| Crystal | Case | Method | Remark | C-H bond distance [Å] | Perpendicular height above the outermost heavy atom of the adsorbate-free substrate [Å] |
|---|---|---|---|---|---|
| bare Si(100) p(2×2) surface with tilted dimers | C atom (in C5H5; bonded to H and 2 C; C-C 1.36 to 1.47 Å; one of 2 alike) of the adsorbed product of the step MgCp2 → Mg(C5H5)* + C5H5*, surface concentration Γ = 0.85 nm⁻² | r2SCAN+rVV10 | the product may have lower forms | 1.08 | 1.1 |
| amorphous Al2O3 with 7.2 OH per nm² | C atom (in a molecule with no bond to the surface; bonded to H, 2 C and Ru; C-C 1.41 to 1.42 Å, C-Ru 2.25 Å; one of 6 alike) of intact adsorbed (benzene)(1,3-cyclohexadiene)ruthenium, coverage 0.90 per nm² | r2SCAN+rVV10 | one small patch, and a learned potential made the glass; the surface is metastable, as it has a lower form | 1.08 | 2.0 |